{"compound": "V_O near the a-La2O3/a-SiO2 interface", "system": "1.2 Å into the amorphous SiO2 from interface 1, total charge 0, reaction: Si-Si + H2O → Si-OH + H-Si", "method": "HISS", "remark": "one path at one site in one model; not checked against measurements", "FS energy referenced to the separated reactants, neutral site and gas-phase H2O [eV]": -1.78}